{"formula": "Al6MoO12", "sg": "R-3, No. 148", "xc": "PBEsol+DMFT", "computed energy gap [eV]": 3.0}
{"formula": "corundum-type vanadium sesquioxide", "sg": "R-3c, No. 167", "xc": "DFT (PBEsol)", "remark": "doubtful: two programs disagree under PBEsol", "spectral reflectance at 589 nm [%]": 51.15, "n at 589 nm": 2.228, "Im(ñ) at 589 nm": 2.797, "Im(ñ) at 193 nm": 1.096}